Computed values

When Pb2Bi2O2S3 (C2/m, No. 12) (temperature: 900, bands: hse06, carriers: electrons, doping: 19) is calculated with phonons at Γ and the response to a field (r2SCAN+rVV10), the static permittivity, as AMSET was given it is 54.6 and the polar phonon's effective energy is 33 meV. We ran TASK on CuAu-ordered GaAlAs2 (P-4m2) and found that its calculated excess of the least direct gap over the band gap in TASK is 0.16 eV. We ran r2SCAN on La2CuIn8 (P4/mmm, No. 123) and found that its shear modulus is 26 GPa and its Young's modulus is 67 GPa. When orthorhombic LaYO3 (Pnma, No. 62) is calculated with r2SCANh, of the electrons alone, at long wavelengths, the birefringence is 0.059 and the refractive index is 2.015. When LiCaSb (Pnma) is calculated with r2SCAN, the bulk modulus is 38 GPa. When P2O5 (Fdd2) is calculated with HSE06, the calculated least direct gap is 7.67 eV. When CsMgP (P4/nmm, No. 129) is calculated with HSEsol, the electronic permittivity is 5.89, the lowest optical vibration at Γ is 61 cm⁻¹ and the highest vibration at Γ, with the longitudinal shift is 359 cm⁻¹. When Tm4NiHg (F-43m) is calculated with r2SCAN, the volume is 23.7 Å³/atom. When the (321) facet of CaIn (Pm-3m, No. 221) is calculated with r2SCAN+rVV10 (remark: perhaps lowered by a distortion), the surface energy is 0.86 J/m2. We ran r2SCAN on the (032) facet of HfZr7 (Immm, No. 71) and found that its surface energy is 2.06 J/m2. When Sc3Zr2N4 (C2/m, No. 12) is calculated with phonons alone in r2SCAN, at 300 K, the mean free path of electrons at 300 K in r2SCAN, with any correction for spin-orbit coupling is 6.6 nm and the phonon-limited resistivity at 300 K is 39.92 μΩ cm. We ran r2SCAN on the (101) facet of La2BiO2 (I4/mmm, No. 139) and found that its surface energy is 0.67 J/m2. We ran HSE06 on SrMg2F6 (P-31m) (temperature: 300) and found that its lattice thermal conductivity along c at 300 K by the Boltzmann equation in HSE06 is 4.46 W/(m K). When Pd5BiSe2 (I4/mmm, No. 139) is calculated with r2SCAN, the phonon-limited resistivity at 300 K is 41.0 μΩ cm. When HfZr2C3 (Immm, No. 71) is calculated with r2SCAN, at 300 K with vibrations, the volume at 300 K with vibrations by r2SCAN is 12.99 Å³ per atom. When spinel MgRh2O4 (Fd-3m, No. 227) is calculated with r2SCAN, the lattice thermal conductivity along a at 300 K by the Boltzmann equation in r2SCAN is 55.91 W/(m K), the lattice thermal conductivity along b at 300 K by the Boltzmann equation in r2SCAN is 55.91 W/(m K), the lattice thermal conductivity along c at 300 K by the Boltzmann equation in r2SCAN is 55.91 W/(m K), the free path beyond which half of the heat is carried at 300 K by the Boltzmann equation in r2SCAN is 205.2 nm, the mean lattice thermal conductivity with one isotope of each element at 300 K by the Boltzmann equation in r2SCAN is 56.20 W/(m K) and the share of the heat-carrying phonons' scattering that is by four-phonon collisions at 300 K by the Boltzmann equation in r2SCAN is 2.7 %. We ran HSE06 on pyrochlore Y2Ge2O7 and found that its net moment is 0.00 μB/atom. When Fe5Co6Al (P-3m1, No. 164) is calculated with r2SCAN, the net moment is 2.07 μB/atom. When Mg3CdTe4 (P-43m, No. 215) (temperature: 300) is calculated with Boltzmann equation in r2SCAN+rVV10, the mean lattice thermal conductivity at 300 K by the Boltzmann equation in r2SCAN is 6.66 W/(m K), the lattice thermal conductivity in r2SCAN with dispersion forces at 300 K in the worst direction is 6.70 W/(m K), the ratio of the best direction's lattice thermal conductivity to the worst's at 300 K by the Boltzmann equation in r2SCAN is 1.00, the mean width of the phonons, as a share of their frequency, at 300 K by the Boltzmann equation in r2SCAN is 1.10 % and the share of the lattice thermal conductivity that is tunnelling between modes at 300 K by the Boltzmann equation in r2SCAN is 1.00 %. When the (11-20) surface of Sc6ZnTe2 (P-62m) is calculated with LDA, the surface energy is 1.23 J/m2. We ran r2SCAN on Ti3Sb (I4/mcm, No. 140) (remark: the magnetic order is undecided) and found that its largest atomic moment is 0.28 μB, its magnetisation is 0.00 T, its size of the spin polarisation at Fermi level is 0.00 % and its lead of parallel spins over the best other order is -1 meV per magnetic atom. We ran Boltzmann equation in r2SCAN+U, with Li's mass set to 59 on 1T-Li2NiO2 (temperature: 300, grain: 50, mass of: Li, mass: 59.0) (remark: without scattering by spins) and found that its lattice thermal conductivity along b at 300 K by the Boltzmann equation in r2SCAN+U, with one element's mass changed is 10.97 W/(m K), its lattice thermal conductivity along c at 300 K by the Boltzmann equation in r2SCAN+U, with one element's mass changed is 9.96 W/(m K) and its mean lattice thermal conductivity in grains of 50 nm at 300 K by the Boltzmann equation in r2SCAN+U, with one element's mass changed is 6.24 W/(m K). We ran r2SCAN, Reuss's bound at 300 K on InN (F-43m) and found that its Reuss bulk modulus at 300 K by r2SCAN is 136.0 GPa. In the lab, InN (wurtzite, P63mc) shows a bulk modulus of 126 GPa. We ran r2SCAN+rVV10 on Cs2Pd3Bi2 (C2/m, No. 12) and found that its plasma frequency along a is 2.59 eV, its plasma frequency along b is 4.31 eV, its plasma frequency along c is 1.95 eV and its highest plasma frequency of any direction is 4.31 eV. When Sc3Te4 (R3m, No. 160) is calculated with the Boltzmann equation for a metal (on r2SCAN's electron-phonon coupling, with PBEsol's spin-orbit correction), the mean free path of electrons at 300 K in r2SCAN, with any correction for spin-orbit coupling is 3.7 nm, the phonon-limited resistivity at 300 K in r2SCAN, with any correction for spin-orbit coupling is 118.91 μΩ cm, the resistivity at 300 K of a square wire 8 nm wide in r2SCAN, with any correction for spin-orbit coupling is 99.4 μΩ cm, the Drude lifetime of the electrons at 300 K in r2SCAN, with any correction for spin-orbit coupling is 9.8 fs, the ratio of the highest to the lowest resistivity by direction is 205.09 and the phonon-limited resistivity at 300 K along the best direction is 79.47 μΩ cm. When tetradymite-type Sb2Te2Se is calculated with vdW-DF-cx, the net moment is 0.00 μB/atom. When Fe5GeB2 (I4/mcm, No. 140) is calculated with r2SCAN+DMFT at 600 K with a fixed double counting, the resistivity's change with a tenth of the assumed scattering rate is 5 % and the paramagnet's electronic thermal conductivity at 600 K by DMFT is 11.3 W/(m K). When the (101) facet of Sr2Au3Bi (P2_1/m, No. 11) is calculated with PBEsol, the work function is 3.16 eV. When NaCa3IrO6 (R-3c, No. 167) (gap: own, wavelength: 317, period: 100, width: 30, height: 150) is calculated with Meep, on r2SCAN with the gap of VASP's r2SCAN, the wire-grid extinction ratio at 317 nm is 1.9 dB and the wire-grid transmittance at 317 nm is 88 %. We ran PBEsol on the (100) facet of Sr2Nb5O9 (P4/mmm, No. 123) and found that its surface energy is 1.31 J/m2. We ran AMSET without the carriers' screening of phonons (r2SCAN's bands fitted to HSE06's, with spin-orbit coupling) on chalcopyrite CuAlTe2 and found that its Seebeck coefficient with 10¹⁹ electrons per cm³ at 600 K by AMSET is -396 μV/K and its rate at which polar phonons scatter electrons in the pure crystal at 600 K is 37.2 per ps. We ran HSE06, on the structure from r2SCAN+U on CoCr2O4 spinel and found that its electronic permittivity is 4.71.